DFT (r2SCAN) predicts that Ag2GaBSe4 (I-4) has an elastic stiffness constant C11 of 93.5 GPa, an elastic stiffness constant C12 of 56.4 GPa, an elastic stiffness constant C13 of 55.7 GPa, an elastic stiffness constant C33 of 74.1 GPa, an elastic stiffness constant C44 of 11.0 GPa and an elastic stiffness constant C66 of 29.5 GPa.